| compound | symmetry | case | functional | remark | result |
|---|---|---|---|---|---|
| perovskite KMgF3 | Pm-3m | neutral V(K), 40-atom simulation cell | PBE+D3 | doubtful | net spin magnetization integrated over the cell 0.002 Bohr magnetons; maximum spin magnetic moment on a single atom 0.000 Bohr magnetons |
| K3TaO8 | I-42m | neutral V(K) (4-fold site), 24-atom simulation cell | DFT (PBEsol) | - | net spin magnetization integrated over the cell 1 Bohr magnetons; maximum spin magnetic moment on a single atom 0.077 Bohr magnetons |
| high-pressure rhombohedral KO3Cl | - | Ba(K), 1 out of 7 | r2SCAN meta-GGA | doubtful | net spin magnetization integrated over the cell 1 Bohr magnetons |
| InAlP2 | P-4m2 | Si substituting for Al, 1 in 8 | DFT (PBE) | doubtful | net spin magnetization integrated over the cell 0.006 Bohr magnetons; maximum spin magnetic moment on a single atom 0.000 Bohr magnetons |
| cassiterite (SnO2) | - | P(O), doped at 1 in 16, biaxially strained by +2% in the (001) plane | DFT (PBEsol) | - | net spin magnetization integrated over the cell 0.983 Bohr magnetons; maximum spin magnetic moment on a single atom 0.330 Bohr magnetons |
| wurtzite ZnTe | P63mc | neutral Zn-on-Te antisite, 36-atom cell | HSE06 hybrid DFT | - | net spin magnetization integrated over the cell 2 Bohr magnetons; maximum spin magnetic moment on a single atom 0.229 Bohr magnetons |
| Cd5SeTe4 | R3m | Sb substituting for Te (site 4 of 4), 8.33% Sb | DFT-LDA | doubtful: the moment doesn't fit the electron count, so bands are partly filled on this k-mesh | net spin magnetization integrated over the cell 0.549 Bohr magnetons; maximum spin magnetic moment on a single atom 0.183 Bohr magnetons |
| GeSi2N4 | Pm | C(N) (site 2 of 8), 6.25% C doping | WC | - | net spin magnetization integrated over the cell 1 Bohr magnetons; maximum spin magnetic moment on a single atom 0.243 Bohr magnetons |
| Cs2ClBr | R-3m | S substituting for Br, 1 in 7 | PBEsol+D3(BJ) | - | net spin magnetization integrated over the cell 1 Bohr magnetons; maximum spin magnetic moment on a single atom 0.871 Bohr magnetons |
| LiAuO | Cmme | neutral V(Li), 24-atom simulation cell | DFT (PBE) | doubtful | net spin magnetization integrated over the cell 0.013 Bohr magnetons; maximum spin magnetic moment on a single atom 0.002 Bohr magnetons |
| InGaAlN3 | P3m1 | neutral V(Al) (site 2 of 2), 36-atom simulation cell | DFT (PBEsol) | doubtful: the moment doesn't fit the electron count, so bands are partly filled on this k-mesh | net spin magnetization integrated over the cell 2.499 Bohr magnetons; maximum spin magnetic moment on a single atom 0.449 Bohr magnetons |
| ordered In1.5Al0.5O3 | R3 | neutral V(In) (site 1 of 3), 40-atom simulation cell | DFT (PBE) | - | net spin magnetization integrated over the cell 3 Bohr magnetons; maximum spin magnetic moment on a single atom 0.446 Bohr magnetons |
| AsFe2SbO6 | R3m | neutral O vacancy (2-fold site), 30-atom cell | DFT (PBE) | doubtful: the moment doesn't fit the electron count, so bands are partly filled on this k-mesh | net spin magnetization integrated over the cell 0.940 Bohr magnetons; maximum spin magnetic moment on a single atom 3.713 Bohr magnetons |
| α-LiFeO2-type LiInO2 | - | Zn(In), 1 out of 8 | DFT (PBE) | doubtful | net spin magnetization integrated over the cell 0.110 Bohr magnetons; maximum spin magnetic moment on a single atom 0.019 Bohr magnetons |
| ScInY2O6 | R3 | Zn substituting for Y (site 2 of 2), 25% Zn | DFT (PBEsol) | - | net spin magnetization integrated over the cell 1 Bohr magnetons; maximum spin magnetic moment on a single atom 0.113 Bohr magnetons |
| RbCuO | I4/mmm | Mn(Cu), 1 out of 12 | DFT (PBE) | - | net spin magnetization integrated over the cell 4 Bohr magnetons; maximum spin magnetic moment on a single atom 3.935 Bohr magnetons |